[HSE06@PBE] SnSb2Se2Te2, sheet, +1.6% uniaxial strain along a shortest lattice vector: calculated Eg = 0.53 eV
[HSE06@PBE] CsSrCl3 [P1], [100]–[010] shear strain: +1.5%: calculated Eg = 6.27 eV
[WC] Au2AlSn [P-6m2], -2.25% strain applied along the [0001] axis: calculated Eg = 0.00 eV
[DFT-PBEsol] NiAg2In [P3m1], at 4 GPa: calculated Eg = 0.00 eV
[B3LYP] NbTe4 [P4/mcc]: calculated Eg = 0.00 eV; vs experiment: band gap = 0 eV (metallic, no gap)
[PBE0@PBE] Ge3C5 [Cm] (remark: doubtful: the step to a band edge, which was taken from another method's bands, may not hold here): calculated Eg = 1.58 eV
[DFT-PBEsol] Zn2HfSnO6 [P2_1/c], (010) plane strained biaxially by -1.5%: calculated Eg = 2.62 eV
[HSE06@PBE] CaPbZr2O6 [Pmm2]: calculated Eg = 4.70 eV
[DFT (LDA)] KNa3Ga6 [I4mm], at 1.5 GPa: calculated Eg = 0.00 eV
[DFT-PBE] SrHfO3 [Cmcm], +0.5% uniaxial strain along [100]: calculated Eg = 3.97 eV; vs experiment: unstrained SrHfO3 (cubic perovskite, Pm-3m): band gap = 6.1 eV
[DFT-PBEsol] Li3MoBr6 [Fm-3m], at 15 GPa: calculated Eg = 0.00 eV
[GW (G₀W₀@PBE)] MgZn2S2Se [P3m1], at 4 GPa: calculated Eg = 2.86 eV